Calculated properties

Crystal & Space group & Functional & Result \\
\hline
Mg2ZnAs2 & P3m1 & DFT (r2SCAN) & root-mean-square displacement of Mg along one axis at 0 K 0.064 Å; root-mean-square displacement of Zn along one axis at 0 K 0.050 Å; root-mean-square displacement of As along one axis at 0 K 0.043 Å \\
N6 Nb5 & P6$_{3}$/mcm & DFT (r2SCAN) & root-mean-square displacement of Nb along one axis at 0 K 0.031 Å; root-mean-square displacement of N along one axis at 0 K 0.049 Å \\
Mg2 N4 Si1 Ti1 & Pmn2$_{1}$ & DFT (r2SCAN) & root-mean-square displacement of Mg along one axis at 0 K 0.050 Å; root-mean-square displacement of Ti along one axis at 0 K 0.037 Å; root-mean-square displacement of Si along one axis at 0 K 0.040 Å; root-mean-square displacement of N along one axis at 0 K 0.051 Å \\
Zr2V3Ru & P63/mmc & DFT (r2SCAN) & root-mean-square displacement of Zr along one axis at 0 K 0.035 Å; root-mean-square displacement of V along one axis at 0 K 0.042 Å; root-mean-square displacement of Ru along one axis at 0 K 0.033 Å \\
La1 Ru1 Si2 & P2$_{1}$/m & DFT (r2SCAN) & root-mean-square displacement of La along one axis at 0 K 0.034 Å; root-mean-square displacement of Ru along one axis at 0 K 0.033 Å; root-mean-square displacement of Si along one axis at 0 K 0.049 Å \\
F6 K1 Os1 & R-3 & DFT (r2SCAN) & root-mean-square displacement of K along one axis at 0 K 0.068 Å; root-mean-square displacement of Os along one axis at 0 K 0.037 Å; root-mean-square displacement of F along one axis at 0 K 0.072 Å \\
double perovskite Sr$_{2}$YNbO$_{6}$ & - & DFT (r2SCAN) & root-mean-square displacement of Sr along one axis at 0 K 0.042 Å; root-mean-square displacement of Y along one axis at 0 K 0.034 Å; root-mean-square displacement of Nb along one axis at 0 K 0.031 Å; root-mean-square displacement of O along one axis at 0 K 0.060 Å \\
RbCaH3 & Pm-3m & DFT (r2SCAN) & root-mean-square displacement of Rb along one axis at 0 K 0.056 Å; root-mean-square displacement of Ca along one axis at 0 K 0.054 Å; root-mean-square displacement of H along one axis at 0 K 0.175 Å \\
Y2As4O9 & P-1 & DFT (r2SCAN) & root-mean-square displacement of Y along one axis at 0 K 0.038 Å; root-mean-square displacement of As along one axis at 0 K 0.041 Å; root-mean-square displacement of O along one axis at 0 K 0.063 Å \\
ZrS2 & R-3m & r2SCAN+rVV10 & root-mean-square displacement of Zr along one axis at 0 K 0.043 Å; root-mean-square displacement of S along one axis at 0 K 0.051 Å \\
Nb2C & Pnma & DFT (r2SCAN) & root-mean-square displacement of Nb along one axis at 0 K 0.031 Å; root-mean-square displacement of C along one axis at 0 K 0.051 Å \\
O6 Pd1 Sr4 & R-3c & DFT (r2SCAN) & root-mean-square displacement of Sr along one axis at 0 K 0.039 Å; root-mean-square displacement of Pd along one axis at 0 K 0.030 Å; root-mean-square displacement of O along one axis at 0 K 0.058 Å \\
Ba2 Fe1 O6 Sb1 & Fm-3m & r2SCAN+U & root-mean-square displacement of Ba along one axis at 0 K 0.034 Å; root-mean-square displacement of Fe along one axis at 0 K 0.039 Å; root-mean-square displacement of Sb along one axis at 0 K 0.027 Å; root-mean-square displacement of O along one axis at 0 K 0.057 Å \\
half-Heusler ScPdBi & - & DFT (r2SCAN) & root-mean-square displacement of Sc along one axis at 0 K 0.046 Å; root-mean-square displacement of Pd along one axis at 0 K 0.038 Å; root-mean-square displacement of Bi along one axis at 0 K 0.031 Å \\
As2 Ca2 Mg1 & Cmc2$_{1}$ & r2SCAN+rVV10 & root-mean-square displacement of Ca along one axis at 0 K 0.054 Å; root-mean-square displacement of Mg along one axis at 0 K 0.057 Å; root-mean-square displacement of As along one axis at 0 K 0.044 Å \\
Ba2 Cu1 O6 Ta1 & Fm-3m & DFT (r2SCAN) & root-mean-square displacement of Ba along one axis at 0 K 0.033 Å; root-mean-square displacement of Cu along one axis at 0 K 0.036 Å; root-mean-square displacement of Ta along one axis at 0 K 0.026 Å; root-mean-square displacement of O along one axis at 0 K 0.057 Å \\